ZrO$_{2}$:Sb (18.8 cat%) in the monoclinic P21/c phase with compensating V_O on 4.69% of sites, stress-free, one quasi-random Zr26Sb6O61 cell by r²SCAN+rVV10 => effective coordination number of Sb 4.0, mean Sb bond length 2.087 Å, effective coordination number of Zr 6.5, mean Zr bond length 2.136 Å, effective coordination number of O 3.2, mean O bond length 2.133 Å
β-ZrF$_{4}$ ($\bar{1}$11) surface, reaction Zr(acac)3* + F* + Hacac(g) → Zr(acac)4* + HF(g) at a top Zr atom (originally bonded to 6 F), 1.80 nm² cell by RPBE//r²SCAN+rVV10 (remark: not checked against measurements; a state may be metastable) => energy of reaction for ligand uptake 2.27 eV
IGZO (P2/m, monoclinic), H–Li complex (H$_\text{i}$–Li$_\text{Zn}$), Ga and Zn ordered in rows, charge +1, spin 1/2, about C1 symmetry, nucleus: In with 6 O at 2.14 to 2.29 Å and 1 H at 2.41 Å, 4.75 Å from the atom with the most spin by HSE06 (remark: the isotropic part lacks core polarization) => ¹¹⁵In isotropic hyperfine constant -23.3 MHz, ¹¹⁵In anisotropic HF coupling A$_{aniso}$ (A∥ = A$_{iso}$ + 2A_aniso) 0.56 MHz
a single K adatom on Cu(100) by RPBE (remark: the same calculation in r2SCAN+rVV10 missed its lab check on barriers; the saddle is unconfirmed) => activation energy for adatom hopping along the easiest direction 0.032 eV
N occupying the oxygen site in amorphous 2:1:1 In-Ga-Zn oxide, at an O site originally bonded to Zn at 1.97 Å, In at 2.16 Å, In at 2.18 Å, In at 2.26 Å by DD-PBE0 (remark: a learned potential made the glass; not checked against measurements, and a related check on crystals missed; a single hole may be bound too weakly; one site in one model) => effective correlation energy U_eff 0.07 eV
surface dissociation step HN(CH$_{3}$)$_{2}$* + * → N(CH$_{3}$)$_{2}$* + H* on Hf/N-terminated HfN(100) by rev-vdW-DF2 (remark: the program warned about an electronic state) => N-H bond length in the transition state (breaking bond) 1.51 Å, abs(ν$_{imag}$) at the TS, rigid slab 1359 1/cm, net adsorbate charge at the transition state from Bader analysis -0.65 e, E$_{ZPE}$(TS) − E$_{ZPE}$(IS) -0.25 eV
L12 scandium trialuminide, r2SCAN structure by r²SCAN + Boltzmann transport with a constant mean free path (remark: this method missed its lab check; the bands' parts of the mean Hall coefficient nearly cancel, so unequal scattering could change even its sign) => weak-field ordinary Hall coefficient at 295 K -0.250 ×10⁻¹⁰ m³/C
Ru(0001), with a quarter layer of O in hcp hollows (2×2), N atom (bonded to 2 H and N; donating an H bond to O) of intact adsorbed N2H4, coverage 0.99 per nm² by r²SCAN+rVV10 => bond distance R(N–H) 1.02 Å, r(N-N) 1.45 Å, H···O hydrogen-bond length (as donor) 2.14 Å, height along the surface normal, measured from the adsorbate-free slab's topmost heavy atom 1.9 Å
amorphous Si3N4 with 4.3 NH2 and 4.3 NH per nm², reaction N-H* + Ru(tmm)(CO)3 → N-Ru(CO)3(tmm·H)* (Ru(tmm)(CO)3 = tricarbonyl(trimethylenemethane)ruthenium) at a full inhibitor layer of acetic acid (bound by AcOH + NH2* → C2H3O2* + NH3; 4.3 per nm²), less one molecule per cell,, 1.16 nm² cell by r²SCAN+rVV10 (remark: not checked against measurements; its edge-sharing tetrahedra may be unusually reactive; one patch of a glass that a learned potential made; the slab has a lower form) => ΔE$_{r}$ for forming the adsorbed products from the non-interacting reactants 0.44 eV
model SiOCH: methylated a-SiO$_{2}$, 2.8 Si-CH$_{3}$ nm⁻², 1.4 OH nm⁻², reaction O-H* + Ru(dmpd)2 → O-Ru(dmpd)* + Hdmpd (Ru(dmpd)2 = bis(2,4-dimethylpentadienyl)ruthenium) at a full inhibitor layer of acetic acid (bound by AcOH + OH* → C2H3O2* + H2O; 0.7 per nm²), 1.45 nm² cell by rev-vdW-DF2//r²SCAN+rVV10 (remark: not checked against measurements; a higher saddle may lie on the way; from a constrained structure, not a true saddle; one patch of a glass that a learned potential made; the slab may have a lower form; the true top may be higher) => ΔE$_{TS}$ (vs. separated reactants) 2.06 eV, activation barrier relative to the adsorbed state 2.62 eV, E$_{TS}$(inhibited) − E$_{TS}$(uninhibited), each at its best site 1.55 eV
wurtzite GaN (P63mc), Cu on Ga's site, charge 0, spin 1, about Cs symmetry, nucleus: Ga with 4 N at 1.94 to 1.96 Å, 3.23 Å from the atom with the most spin by HSE06 (remark: the sign means little, as η is near 1) => e²qQ/h for ⁶⁹Ga 4.43 MHz, asymmetry of the EFG tensor 0.92
fluorinated α-Al$_{2}$O$_{3}$(0001) with 15.3×10¹⁴ F/cm², reaction Al* + 3 F* + 2 Al(CH3)3(g) → Al vacancy + 3 AlF(CH3)2(g) at a top Al atom (originally bonded to 3 O and 3 F), 1.37 nm² cell by rev-vdW-DF2//r²SCAN+rVV10 (remark: r2SCAN+rVV10 missed its lab check on which materials etch) => net reaction energy per atom removed 3.43 eV
a-In–Ga–Zn–O with cation ratio In:Ga:Zn = 1:3:2, O vacancy holding two H (charge +1; as two H on metals; the missing O was bonded to 1 In, 1 Ga and 2 Zn; nearest metals Ga at 1.7 Å, Zn at 1.9 Å, Zn at 2.3 Å, In at 2.8 Å and Zn at 3.5 Å) by r2SCAN (remark: not checked against measurements; a learned potential made the glass; this form is never the stable one in HSE06) => rms EPR linewidth ΔB$_{rms}$ (whole pattern, In, Ga and H hyperfine structure) 19.9 mT, overall ESR hyperfine broadening from In, Ga and H nuclei (standard deviation σ, single dominant nucleus excluded) 3.7 mT, PR_spin (fraction of cell, ≈170 atoms) 0.020
monoclinic zirconia, Ge at the Zr position (Ge$_\text{Zr}$), net spin 1 μB at charge -1 and 0 μB at charge -2 by r²SCAN + one-dimensional multiphonon theory with HSE06 coupling (remark: one charge is never the lowest (negative U); the host also self-traps holes; other routes probably dominate; such values missed their lab check badly, and real capture can be far faster) => hole capture cross-section σ$_{p}$ at 300 K via direct multiphonon emission, defect charge q = -2 before capture 6.6e-21 cm²
4H-SiC(000$\bar{1}$) with bilayer steps and an adsorbed H layer, reaction H* + H* → H2(g) (recombinative desorption) at an atom of a step's edge and the lower terrace's nearest (Si-H and C-H), 2.62 nm² cell by HSE06-D3(BJ)//r²SCAN+rVV10 (remark: not checked against measurements; a state with two lone dangling bonds may have a lower, spin-polarized form) => energy change of reaction, final state = separated products 3.82 eV
freestanding (001)-oriented monoclinic HfO$_{2}$ (P21/c) thin film with a thickness of 2 cation layers, bare by r²SCAN on r²SCAN+rVV10 geometries (remark: not checked against measurements; it may have no barrier to the lower form; only metastable) => surface formation energy (mean of both faces) 2.01 J/m², energy above the bulk monoclinic (P21/c) polymorph 1654.3 meV per cation, abs(E$_{vac}$(top face) − E$_{vac}$(bottom face)) 0.03 eV